Computed values

According to DFT (r2SCAN), MoNiP [#62] has a magnetic moment of 0.00 μB per atom.
At the DFT (r2SCAN) level, CuAlS$_{2}$ [#65] shows a magnetic moment of 0.00 μB per atom.
According to DFT (r2SCAN), U$_{3}$P$_{3}$S [#148] has a magnetic moment of 1.00 μB per atom.
At the DFT (r2SCAN) level, Li3Hg [Pm-3m] shows a magnetic moment of 0.00 μB per atom.
According to r2SCAN+U, BaV$_{2}$O$_{5}$F [#1] (remark: the magnetic order is undecided) has a magnetic moment of 0.11 μB per atom.
According to DFT-PBE, KCrF$_{4}$ [#36] has a magnetic moment of 0.00 μB per atom.
At the r2SCAN+rVV10 level, Rb2CaBeF6 [Fm-3m] shows a magnetic moment of 0.00 μB per atom.
According to r2SCAN+U, Ca7Fe2O10 [R-3m] has a magnetic moment of 0.00 μB per atom.